Computed values

At the r2SCAN meta-GGA level, a neutral Sn vacancy (site 2 of 3) in Sr2Ir3AgSn4 (P-4m2) (30-atom cell, from the pure elements) shows an E_f of 2.73 eV.

According to GGA-PBEsol, substitutional Pb on the In site (Pb_In) in tetragonal Ba4ZnIn2 (I4/mmm) (1 in 8) has an energy of substitution of -0.46 eV.